First-principles data

scattering in proportion to the density of states in r2SCAN with spin-orbit coupling gives ordered ZrBr0.5Cl0.5 in R3m, No. 160 (temperature: 900, doping: 20) a Seebeck coefficient at 900 K and an electron concentration of 10²⁰ cm⁻³ with a scattering rate proportional to the density of states of 76 μV/K and a thermoelectric power for 10²⁰ holes/cm³ at 900 K in the DOS scattering model of 70 μV/K.

scattering in proportion to the density of states in r2SCAN with spin-orbit coupling predicts that Sb2SeCl in R-3m, No. 166 (temperature: 900, doping: 20) has a Seebeck coefficient at 900 K and an electron concentration of 10²⁰ cm⁻³ with a scattering rate proportional to the density of states of -63 μV/K and a thermoelectric power for 10²⁰ holes/cm³ at 900 K in the DOS scattering model of -83 μV/K.